- TbDyS2Cl2 (space group Pmm2, orthorhombic): r2SCAN+rVV10 shifted to the HSE06 gap refractive index along the a axis at 589 nm 2.17, n (E ∥ b, λ = 589 nm) 2.29, index of refraction along c at a wavelength of 589 nm 2.07
- ordered Ba0.25Sr0.75Ag (space group Im-3m, cubic): r2SCAN meta-GGA real part of the dielectric function at 633 nm 2.0, imaginary part of the dielectric function at 633 nm 7.6
- ZrPtGa (space group P-62m, hexagonal): r2SCAN meta-GGA ρλ along the worst axis 437 ×10⁻¹⁶ Ω m²
- Hf7S12 (space group P-1): r2SCAN meta-GGA Hf 5d PDOS at EF (states/eV/Hf atom) 0.60, S 3p PDOS at EF (states/eV/S atom) 0.089
- La2Fe2O3S2 (space group I4/mmm, tetragonal): r2SCAN meta-GGA electron occupation of the 5d subshell per lanthanum atom 1.2, VBM-referenced center of mass of the occupied La 5d partial DOS -3.85 eV, electron occupation of the 4f subshell per lanthanum atom 0.2, VBM-referenced center of mass of the occupied La 4f partial DOS -2.94 eV, electron occupation of the 3d subshell per iron atom 6.3, VBM-referenced center of mass of the occupied Fe 3d partial DOS -3.08 eV
- RbLuZnTe2S (space group Cmcm, orthorhombic): HSE06 hybrid DFT calculated minimum direct band gap 2.00 eV, calculated band gap with SOC 1.85 eV, calculated direct gap Eg,dir with spin-orbit coupling included 1.85 eV
- Mg2VN3 (space group C2/c, monoclinic): r2SCAN meta-GGA V quadrupolar coupling magnitude 9.46 MHz, frequency of the uppermost V NQR line 2.03 MHz
- C14H13BClF2N3O (space group P-1): r2SCAN+rVV10 electron effective mass 3.40 m_0
- RbGdSe2 (space group P6_3/mmc, hexagonal): HSE06 hybrid DFT calculated minimum direct band gap 2.79 eV
- TlNbV2O8 (space group Pnma, orthorhombic): r2SCAN meta-GGA E_above_hull 0.0 meV atom⁻¹, cohesive energy 5.86 eV atom⁻¹, ρ 4.71 g/cm³, E_form (SOC) -2.460 eV atom⁻¹
- Pr(NH2SO3)3·2H2O (space group P-1, triclinic): r2SCAN+rVV10 bulk modulus 28 GPa
- Y8PSe3S4 (space group R-3m, rhombohedral): r2SCAN meta-GGA shear modulus 48.6 GPa, Young's modulus of elasticity 124 GPa, Poisson's ratio ν 0.27, ρ 5.13 g/cm³, bulk modulus 89.6 GPa, universal anisotropic index 1.7
- VRuAs (space group P-62m, hexagonal): r2SCAN meta-GGA average Bader volume per V atom 10.8 Å3, average Bader volume per Ru atom 16.4 Å3, average Bader volume per As atom 16.7 Å3
- CeScNi2Ge2 (space group P-3m1, trigonal): r2SCAN meta-GGA volume per atom 17.6 Å3/atom
- C15H12N4O4 (space group P-1, triclinic): r2SCAN+rVV10 ΔE(VB1–VB2) 0.02 eV
- La2IrAu3Ge4 (space group P4mm, tetragonal): r2SCAN meta-GGA plasma frequency ωp 4.33 eV, rms band velocity at the Fermi level 6.72 ×10⁵ m/s, λ × ρ0 18.2 ×10⁻¹⁶ Ω m², min. plasma freq. 3.28 eV, ωp,max 4.77 eV, product of resistivity and electron mean free path along the most favourable axis 15.3 ×10⁻¹⁶ Ω m²
- In15Sn4Bi (space group P4/mmm, tetragonal): r2SCAN meta-GGA mean imaginary dielectric constant ε₂ due to interband transitions at wavelengths of 800 to 2500 nm 59
- Mg4Pd5Al (space group P4/mmm, tetragonal): r2SCAN meta-GGA average Bader volume per Mg atom 5.6 Å3, average Bader volume per Pd atom 25.1 Å3, average Bader volume per Al atom 6.3 Å3
- Sc5Zr4Zn (space group P4/mmm, tetragonal): r2SCAN meta-GGA density of states at the Fermi level 1.02 per eV per atom
- Ti2Mn2Fe2GaAl (space group P-4m2): r2SCAN meta-GGA d ln M/d ln V 1.32, bulk modulus 109 GPa
- Ba3UZr2O9 (space group P-3m1, trigonal): r2SCAN+U shifted to the HSE06 gap real part of the refractive index at 589 nm with the electric field perpendicular to c 2.13, index of refraction along c at a wavelength of 589 nm 2.16
- C22H26F4I2N4O2 (space group P-1, triclinic): r2SCAN+rVV10 electron occupation of the 2p subshell per carbon atom 2.7, VBM-referenced center of mass of the occupied C 2p partial DOS -5.01 eV, electron occupation of the 1s subshell per hydrogen atom 0.7, VBM-referenced center of mass of the occupied H 1s partial DOS -5.35 eV, electron occupation of the 2p subshell per oxygen atom 4.7, VBM-referenced center of mass of the occupied O 2p partial DOS -2.94 eV
- La4PtAl12 (space group Im-3m, cubic): r2SCAN meta-GGA DOS at EF with SOC 0.22 per eV per atom, E_coh (SOC) 4.28 eV atom⁻¹
- BaCePt2As2 (space group P-3m1, trigonal): HSE06 hybrid DFT calculated Eg 0.00 eV